First-principles data

bare amorphous InGaZnO4, surface Ga atom (bonded to H and 3 O; 1.9 Å below the adsorbate-free surface's top heavy atom) beside reacted SiH(NMe2)3 (split into C6H18N3Si (on O and Zn) and H (on Ga)), coverage 0.86 per nm² by HSE06 ΔSCF on r2SCAN+rVV10 geometries (remark: its lab check passed, but had no case like this; one small patch, and a learned potential made the glass; other products may be lower) → binding energy offset of the gallium 2p3/2 photoemission peak from the substrate's own peak -0.22 eV